Computed values

The reaction O-H* + MoO2Cl2 → O-MoO2Cl* + HCl at a full inhibitor layer of trimethoxy(propyl)silane (bound by Si(nPr)(OMe)3 + H* → SiC5H13O2* + CH4O; 2.0 per nm²) on amorphous TiO2 with 4.1 OH/nm² (1.46 nm² surface unit cell) was studied in r2SCAN+rVV10 (remark: not checked against measurements; from a constrained structure, not a true saddle; one patch of a glass that a learned potential made; the products lie above the transition state), where its apparent activation energy relative to the separated reactants equals -0.66 eV and its ETS(inhibited) − ETS(uninhibited), each at its best site equals 0.21 eV.

Within HSE06, Mo-for-S substitution in a freestanding 2H-phase WS2 monolayer (remark: not checked against measurements) is found to have a formation energy in the neutral charge state (chemical potentials from bcc Mo and α-S) of 5.30 eV.

H at an interstitial site in amorphous In-Ga oxide (In:Ga = 1:1 at. ratio) was studied in r²SCAN (remark: a learned potential made the glass; not checked against measurements; the RPA puts such levels lower in energy; some of its traps are shallow in r2SCAN, and may ionise in a larger cell), where its SD over samples of the (+1/-1) charge-transition level between the most stable sites of each charge equals 0.19 eV.

Al in place of one Ru atom 4.4 Å below the Ru(10-11) surface was studied in rev-vdW-DF2, where its h_Al above the clean-surface top atomic plane equals -4.36 Å, its Al displacement from the ideal lattice site equals 0.01 Å, its Al–Ru nearest-neighbour distance equals 2.66 Å, its partial charge on Al from Bader analysis equals 1.85 e and its maximum atomic displacement d_max in the host equals 0.05 Å.

The reaction Mo(PhEt)2 → C16H19Mo* + H* (by C-H scission, on the surface's metal atoms; Mo(PhEt)2 = bis(ethylbenzene)molybdenum) at a full inhibitor layer of aniline (bound by aniline → C6H6N* + ½ H2; 4.5 per nm²), less one molecule per cell, on pristine (100) surface of TiN (1.78 nm² supercell, gas pressure 10 Pa) was studied in transition-state theory on rev-vdW-DF2//r2SCAN+rVV10 (remark: not checked against measurements; other bonds change too; with estimated vibrations), where its kB T² d ln k/dT for the reaction from the adsorbed state at 250 °C equals 1.59 eV, its common logarithm of the forward reaction rate coefficient (per second, from the adsorbed state) at 250 °C equals -2.6 and its log10 kr (reverse reaction, kr in s⁻¹) at 250 °C equals 11.4.

A Ti atom (in C6H18N3Ti; bonded to 3 N, and to O of the surface) of reacted Ti(NMe2)4 (split into C6H18N3Ti (on O and Zn) and C2H6N (on Ga)) on bare a-InGaZnO4 surface (surface coverage 0.86 nm⁻²) was studied in r2SCAN ΔSCF on r2SCAN+rVV10 geometries (remark: not checked against measurements; one small patch, and a learned potential made the glass; other products may be lower; less sure, as electrons probably drifted into a level that the hole pulls down; less sure for a transition metal in a compound), where its core-level Ti 2p3/2 binding-energy shift (relative to Ti bonded to 4 N in gaseous Ti(NMe2)4) equals 2.06 eV and its final-state (screening) part of the Ti 2p3/2 shift (relative to Ti bonded to 4 N in gaseous Ti(NMe2)4) equals -0.93 eV.

gaseous NCl2⁻ (triplet, in loosely held pieces, anion of: nitrogen dichloride) was studied in ωB97X-D3(BJ), where its Hirshfeld partial charge on nitrogen equals -0.23 e, its minimum Hirshfeld charge on a single Cl atom equals -0.87 e, its max. Hirshfeld charge on one Cl atom equals 0.10 e, its Hirshfeld atomic spin population of nitrogen equals 1.50, its lowest Hirshfeld spin population on a single Cl atom equals 0.01 and its highest Hirshfeld spin population among the chlorine atoms equals 0.49.

Within r²SCAN, the Sn(Si)-C(Si) complex in elemental silicon (Si) (charge 0, C3v symmetry, local vibrational mode: the highest of 2, 2-fold degenerate) is found to have a harmonic vibrational frequency shift on substituting ¹³C for the defect's ¹²C of -19.9 cm-1.

An inhibitor layer of 1,2,4-triazole (bound by triazole + OH* → C2H2N3* + H2O) on amorphous SiO2 with 4.1 OH/nm² (1.45 nm² surface unit cell) was studied in HSE06-D3(BJ)//r2SCAN+rVV10 (remark: r2SCAN+rVV10 missed its lab check on layers' densities and losses; one patch of a glass that a learned potential made; the full layer is unfavourable at 200 °C and 100 Pa; the slab has a lower form; this layer may not form), where its areal density at saturation (limit: no sites left, or further molecules bound more than 0.7 eV less strongly than the first) equals 3.4 molecules per nm².

Within RPBE//rev-vdW-DF2, the dissociation of adsorbed CHNH2 into adsorbed CHNH and H on Mo(110) is found to have an activation energy from the adsorbed reactant of 0.82 eV.

Within r2SCAN+rVV10, the reaction [C4H9O3P]H* + HfCp(NMe2)3 → [C4H9O3P]Hf(C5H5)(NMe2)2* + HNMe2 (HfCp(NMe2)3 = (cyclopentadienyl)tris(dimethylamido)hafnium) at a full inhibitor layer of butylphosphonic acid (bound by BuPO3H2 + OH* → PC4H10O3* + H2O; 3.3 per nm²), less one molecule per cell, on amorphous HfO2 with 6.7 OH/nm² (1.19 nm² surface unit cell) (remark: not checked against measurements; from a constrained structure, not a true saddle; one patch of a glass that a learned potential made) is found to have an apparent activation energy relative to the separated reactants of -0.75 eV and an ETS − EIS, with the adsorbed state as initial state (IS) of 0.47 eV.

Within ωB97M-V//ωB97X-D3(BJ), the reactant complex of the gas-phase reaction Al(CH3CH(CH3)O)(CH3)2 + cyclo[NHSiH2NHSiH2] → Al(cyclo[NSiH2NHSiH2])(CH3CH(CH3)O)(CH3) + CH4 (singlet; second reactant: a molecular model of a silazane ring of two Si; surface modeled: silicon nitride) (remark: not checked against measurements; a structure keeps a stray imaginary mode) is found to have an enthalpy minus the summed enthalpies of the isolated reactants, all at 298 K of -93.7 kJ mol⁻¹.

Ru(cyclo[CCHCHCHCH]) adsorbed on Al-terminated RuAl(100) was studied in rev-vdW-DF2 (remark: this method missed its lab check), where its formation energy relative to Ru(s), CH4(g) and H2(g) equals 5.98 eV.

Within ωB97M(2)//PBE0-D3(BJ), the gas-phase reaction SiHMe3 + H2O → SiHMe2(OH) + CH4 is found to have a reaction enthalpy ΔHr at T = 298 K of -99.7 kJ mol⁻¹.

Butanoic acid adsorbed on amorphous Al2O3 with 7.2 OH/nm² (1.11 nm² surface unit cell) was studied in transition-state theory on r2SCAN+rVV10 (remark: not checked against measurements; one patch of a glass that a learned potential made; the slab has a lower form), where its Arrhenius activation energy for molecular desorption (250 °C) equals 1.50 eV, its base-10 logarithm of the Arrhenius A factor for non-dissociative desorption in s⁻¹ at 250 °C equals 18.8, its log10 k_des (k_des in s⁻¹) for desorption of the intact molecule at 150 °C equals 1.0, its log10 k_des (k_des in s⁻¹) for desorption of the intact molecule at 250 °C equals 4.4, its log10 k_des (k_des in s⁻¹) for desorption of the intact molecule at 350 °C equals 6.7 and its log10 k_des (k_des in s⁻¹) for desorption of the intact molecule at 450 °C equals 8.3.

An ordered monolayer of the amine C6H7N (R-NH2 → RNH2*, R = phenyl) on pristine (111) face of Cu2O (areal density 3.23 nm⁻², 1-molecule supercell) was studied in rev-vdW-DF2 (remark: not checked against measurements; a non-stoichiometric surface may be more stable; includes a rearrangement of the surface), where its energy change per molecule on reaction of the gas with the uncoated surface (negative if energy is released) equals -1.71 eV and its energy change per unit area on reaction of the gas with the uncoated surface (negative if energy is released) equals -5.5 eV/nm².

Within r²SCAN, a freestanding 0.76 nm thick membrane with (110) surface orientation, made of nickel disilicide (NiSi2) (Fm-3m) (4 ML, T = 300 K, I ∥ [1-10]) (remark: not checked against measurements) is found to have a ballistic conductance per unit width at E − EF = -0.2 eV of 3.61 G₀/nm, a ballistic conductance per unit width at E − EF = -0.1 eV of 4.00 G₀/nm, a ballistic conductance per unit width at E − EF = +0.1 eV of 5.16 G₀/nm and a ballistic conductance per unit width at E − EF = +0.2 eV of 5.32 G₀/nm.

AlH2Cp adsorbed on Al-terminated γ-TiAl(110) was studied in optB88-vdW//rev-vdW-DF2 (remark: the same calculation in rev-vdW-DF2 missed its lab check on binding energies; a bond is so stretched that an adsorbate may be little more than its pieces; some starts fell apart, so it may be short-lived), where its harmonic free energy of adsorption at 10 Pa and 200 °C equals -0.82 eV, its harmonic free energy of adsorption at 10 Pa and 300 °C equals -0.55 eV and its harmonic free energy of adsorption at 10 Pa and 400 °C equals -0.28 eV.

the surface reaction CHCHCHCHCHO* + O* ⟶ CHCHCCHCHO* + OH* on the Cu(111) slab was studied in rev-vdW-DF2 (remark: this method missed its lab check), where its barrier height from the separately adsorbed reactants equals 0.79 eV.

the aqueous cleavage of the Ge-O bond of GeF3-OSiH3 (a cluster model of SiGe's oxide) by H2O2 (keeping its O-O bond) (plus 3 explicit H2O, etchant conc. 1 M, proceeding associatively) was studied in ωB97M-V/C-PCM//B3LYP-D4 (remark: this method missed its lab check; the change with temperature is unreliable), where its base-10 logarithm of the per-bond Eyring rate in s⁻¹ at 80 °C and an etchant concentration of 1 mol L⁻¹ equals 5.4.

Within HSE06, missing O atom with H added, near the boundary of amorphous HfO2 on amorphous InGaZn4O7 (5.4 Å from interface 1 on the amorphous HfO2 side) (remark: one site in one model; the defect moves or rebonds away from this site; a lower structure may be missing; the passivant doesn't stay bonded at the defect; not checked against measurements) is found to have a ΔE of the passivation reaction with H2 molecules as reference, EF = midgap of a-InGaZn4O7 (ΔE < 0 exothermic) of -2.40 eV.

Within optB88-vdW//rev-vdW-DF2, splitting of SiClCH3* into co-products CH3* and SiCl* on the (111) face of iridium (remark: the same calculation in rev-vdW-DF2 missed its lab check) is found to have an activation energy from the adsorbed reactant of 0.68 eV.

the reaction SiF* + H* → HF* + Si* on Ni/Si-terminated NiSi(010) (axes b < a < c) was studied in harmonic transition-state theory on optB88-vdW//rev-vdW-DF2 (remark: the same calculation in rev-vdW-DF2 missed its lab check on barriers), where its lg(kf/s⁻¹) at 200 °C, site-normalised, unit coverages equals -11.1, its lg(kf/s⁻¹) at 300 °C, site-normalised, unit coverages equals -6.9, its lg(kf/s⁻¹) at 400 °C, site-normalised, unit coverages equals -3.9 and its lg(k_rev/s⁻¹) at 300 °C, site-normalised, unit coverages equals 8.7.

Within HSE06, Hf on La's site in hexagonal La2O3 (P-3m1) (remark: this charge state isn't settled) is found to have a distance between Hf and its nearest neighbor O in the +1 charge state of 2.13 Å, an off-center distance of the Hf dopant, charge state +1 of 0.23 Å, a distance between Hf and its nearest neighbor O in the -1 charge state of 2.03 Å and an off-center distance of the Hf dopant, charge state -1 of 0.69 Å.